First-principles data

[rev-vdW-DF2] loss of one O atom from adsorbed CH₂C(N)CH₂O to the Cu(111) surface, leaving CH₂C(CH₂)N* and O* (remark: not checked against measurements): reaction energy (each species adsorbed separately) = 0.50 eV